Computed values

Within PBEsol + non-self-consistent spin-orbit coupling on rescaled r2SCAN geometries, a suspended (112)-oriented film, 0.66 nm in thickness, of NbP (niobium phosphide) in #109 (6 atomic layers, unlike faces with the top one Nb-terminated, with 3.4 O atoms/nm² adsorbed in an ordered layer on the top face, 300 K, current along [1-10]) (remark: not checked against measurements) is found to have a ballistic conductance per unit width at E − EF = -0.2 eV of 1.96 G₀/nm, a ballistic conductance per unit width at E − EF = -0.1 eV of 1.92 G₀/nm, a ballistic conductance per unit width at E − EF = +0.1 eV of 2.07 G₀/nm and a ballistic conductance per unit width at E − EF = +0.2 eV of 2.68 G₀/nm.